Calculated properties

Cu9 La2 Y1 (R-3m, rhombohedral); r2SCAN; imaginary dielectric function ε_2 (interband only) at 0.5 eV 134; imaginary dielectric function ε_2 (interband only) at 0.75 eV 70; imaginary dielectric function ε_2 (interband only) at 1 eV 51; imaginary dielectric function ε_2 (interband only) at 1.25 eV 38; imaginary dielectric function ε_2 (interband only) at 1.5 eV 28; imaginary dielectric function ε_2 (interband only) at 2 eV 16
Co3 Ga1 Pr3 (Cmcm, orthorhombic); r2SCAN; single-crystal elastic constant C11 118 GPa; single-crystal elastic constant C12 51.6 GPa; single-crystal elastic constant C13 48.8 GPa; single-crystal elastic constant C22 81.2 GPa; single-crystal elastic constant C23 58.4 GPa; single-crystal elastic constant C33 93.2 GPa
As4 H10 Mg1 O16 (P-1, triclinic); r²SCAN+rVV10; calculated E_g^dir 4.71 eV
LiGeNbO5 (Pnma); r2SCAN; b-axis hole effective mass 2.4 m₀; hole effective mass along a 3.2 m₀; hole mass parallel to the c-axis 4.1 m₀
Rb2 Te3 V1 (P-1, triclinic); r²SCAN+rVV10; calculated E_g^dir 0.76 eV; calculated E_gap with SO coupling 0.71 eV
Ba1 O3 Sn2 (Pnn2, orthorhombic); r2SCAN; hole mass parallel to the c-axis 0.44 m₀; b-axis hole effective mass 0.90 m₀; hole effective mass along a 2.7 m₀
Ba4 Cd3 Tl1 (I4/mmm, tetragonal); r2SCAN; electric field gradient V_zz at Ba -1.26 ×10²¹ V/m²; electric field gradient asymmetry η at the barium nucleus 0.81; Ba quadrupolar coupling magnitude 7.20 MHz; Ba NQR frequency ν_NQR (highest line) 3.97 MHz; electric field gradient V_zz at Tl -0.70 ×10²¹ V/m²; electric field gradient asymmetry η at the thallium nucleus 0.00
Cu1 Ga2 Mg1 (Cmcm, orthorhombic); r2SCAN; modulus of rigidity (G) 45.5 GPa; elastic modulus 116 GPa; Poisson ratio 0.27; ρ 5.93 g/cc; bulk modulus of elasticity 84.7 GPa; universal anisotropy index (5G_V/G_R + K_V/K_R − 6) 0.70
Pt1 Re6 Rh1 (P-6m2, hexagonal); r2SCAN; V/N 14.5 Å³ per atom
Pu1 Rb1 S4 Si1 (P-1, triclinic); r²SCAN+rVV10; energy above the convex hull 0.0 meV/atom; cohesive energy 4.65 eV per atom; ρ 4.48 g/cc; formation energy per atom including spin-orbit coupling -1.541 eV per atom
I7 N2 Na1 Pr4 (Pna2_1, orthorhombic); r²SCAN+rVV10; Bader partial charge averaged over Na sites 0.86 e; Bader partial charge averaged over Pr sites 1.92 e; Bader partial charge averaged over N sites -1.72 e; Bader partial charge averaged over I sites -0.73 e
Ag1 Ca1 Pt1 (Imma, orthorhombic); r2SCAN; mean Bader basin volume V_Bader of Ca 13.9 Å³; mean Bader basin volume V_Bader of Pt 25.4 Å³; mean Bader basin volume V_Bader of Ag 20.2 Å³
Pd3 Te4 V1 (P-43m, cubic); r²SCAN+rVV10; electric field gradient asymmetry η at the tellurium nucleus 0.00
Ni3Sn2Se2 (R-3m); r2SCAN; Ni 3d partial density of states at the Fermi level per eV per Ni atom 0.67; Sn 5s partial density of states at the Fermi level per eV per Sn atom 0.19; Sn 5p partial density of states at the Fermi level per eV per Sn atom 0.19; Se 4p partial density of states at the Fermi level per eV per Se atom 0.35
Na2Se2 (P63/mmc); HSE06; calculated band-gap energy 1.42 eV
Br4 Cu2 K1 Tl1 (I222, orthorhombic); r²SCAN+rVV10; Br quadrupolar coupling magnitude 145 MHz; Br NQR frequency ν_NQR (highest line) 74.3 MHz
F4 Ra1 Sr1 (I4_1/amd, tetragonal); r2SCAN; electron DOS effective mass 0.47 m₀; effective density of states in the conduction band at 300 K 8.1e+18 cm^-3; spacing of the two lowest CBs 0.97 eV; hole effective mass 4.2 m₀; m_h* (DOS) 12 m₀; VB effective density of states at 300 K 1e+21 cm^-3
Au2 Mn1 Pt1 (I4/mmm, tetragonal); r2SCAN; mean Bader basin volume V_Bader of Mn 10.7 Å³; mean Bader basin volume V_Bader of Pt 17.9 Å³; mean Bader basin volume V_Bader of Au 18.4 Å³
Si1 Ta2 Te4 (P2_1/c, monoclinic); r²SCAN+rVV10; V/N 25.7 Å³ per atom
Np1 Pu2 Rb2 S6 (C2/m, monoclinic); r²SCAN+rVV10 shifted to the HSE06 gap; long-wavelength index of refraction 2.30; ion-clamped dielectric constant 5.29; real refractive index (589 nm) 2.93; static electronic birefringence 0.440; birefringence at 589 nm 1.205; direct absorption onset at α = 1 μm⁻¹ 1.96 eV
Cu10 Mg1 Sc1 (Pmmm, orthorhombic); r2SCAN; absorption cross section per unit volume of a small sphere in water from 400 to 700 nm 21 μm²/μm³; absorption cross section per unit volume of a small sphere in water from 700 to 1350 nm 3.2 μm²/μm³
RbMnTiCl6 (C2/c); r²SCAN+U+rVV10; VB effective density of states at 300 K 5.3e+20 cm^-3; energy separation to the next valence band of the same spin 0.00 eV; ΔE to VB top of opposite spin 1.92 eV
LaPtBi (P63mc); r²SCAN+rVV10; Bader partial charge averaged over La sites 1.59 e; Bader partial charge averaged over Pt sites -1.26 e; Bader partial charge averaged over Bi sites -0.33 e
Al6 Pt1 Y2 (P-3m1, trigonal); r2SCAN; V/N 18.9 Å³ per atom